Computed values

1. MnNi3Al4 (10-14) [No. 166]: r²SCAN work function 4.20 eV